Calculated properties

According to PBEsol, sodium thioarsenate in P-421c has a formation energy per atom of -0.77 eV/atom. At the HSE06 level, LiCu2VO4 in P-42m shows a theoretical band gap of 2.11 eV. At the r2SCAN+rVV10 level, Lu2Pd2Pb in P4/mbm shows a majority-minus-minority spin polarisation of the current of 0.0 %, a Fermi velocity (RMS average) of 6.05 10⁵ m/s, a smallest principal plasma frequency of 3.95 eV, a ρλ product of 14.7 10⁻¹⁶ Ω m², a resistivity–mean free path product along the most favorable axis of 10.8 10⁻¹⁶ Ω m² and a product of bulk resistivity and mean free path along the least favourable axis of 18.1 10⁻¹⁶ Ω m². At the PBEsol level, Sr3Ga2Si2 in Immm shows a phonon-limited resistivity along the most conductive direction at 300 K of 27.21 μΩ-cm, a ratio of the largest to the smallest principal resistivity of 9.13, a ρ_ph(77 K) from Ziman's resistivity formula of 8.86 μΩ-cm, a temperature coefficient of the phonon-limited resistivity at 300 K of 0.358 % per K, an electron mean free time in the Drude model at 300 K of 14.7 fs and an unscreened plasma energy ħω_p calculated with the PBEsol functional of 2.56 eV.